| Crystal | Space group | System | Functional | Result |
|---|---|---|---|---|
| BN | P-6m2 | sheet, 1 layer | LDA | energy of formation -1.52 eV/atom |
| zinc blende GdO | - | lanthanum substituting for gadolinium, 1 of 16 replaced | r2SCAN | density of states within about 0.4 eV of the Fermi level 0.283 states/eV per atom; spin polarisation near the Fermi level 69.29 %; net spin moment of the cell 119.9 μB; largest spin moment on one atom 7.014 μB |
| AgBiAsI | R3m | neutral As vacancy, 28-atom cell, from the pure elements | PBE | defect formation energy 0.69 eV |
| NiSi2 | - | slab model of the (111) surface, approximately 9 Å thick, with Pt on the outermost Si sites | PBEsol | work function 5.18 eV |